| Formula | Method | Remark | Result |
|---|---|---|---|
| GeBi2Te4 on WSTe | r²SCAN+rVV10 with HSE06 band edges | unreliable, as it has next to no gap | ΔE_c (GeBi2Te4 relative to WSTe) -1.64 eV |
| AlGaAs2(100) [zincblende (110)] with a MgMoO4(110) overlayer | r²SCAN+rVV10 with HSE06 band edges | - | ΔE_v (MgMoO4 relative to AlGaAs2) -4.26 eV; ΔE_c (MgMoO4 relative to AlGaAs2) -0.896 eV |
| Sc2O3(110) with a cubic ZrO2(110) overlayer | r²SCAN+rVV10 with HSE06 band edges | - | ΔE_v (ZrO2 relative to Sc2O3) 0.247 eV; ΔE_c (ZrO2 relative to Sc2O3) -0.443 eV |
| Fm-3m Cu(111) on P21/c PrCuS2(001) | r²SCAN+rVV10 with HSE06 band edges | this method failed a lab check: a barrier's change between two metals on one substrate; 4f levels left out | electron injection barrier 0.908 eV; hole injection barrier 1.15 eV |
| SnSe2/GaSe van der Waals heterostructure | r²SCAN+rVV10 with HSE06 band edges | - | ΔE_c (SnSe2 relative to GaSe) -1.67 eV |
| Mo0.25W0.75Te2/PtSe2 van der Waals heterostructure | HSE06 with r²SCAN's spin-orbit shift | - | theoretical E_g(PtSe2) 1.74 eV; theoretical E_g(Mo0.25W0.75Te2) 1.22 eV |
| SiSe2(110)/Si(100) stack | r²SCAN+rVV10 | - | W_sep 0.353 J/m²; closest atomic contact across the interface 2.55 angstrom; interfacial dipole -0.924 eV |
| TiSi2(111) [Fddd]/In6S7(001) stack | r²SCAN+rVV10 | - | closest atomic contact across the interface 2.19 angstrom; interfacial dipole -0.394 eV |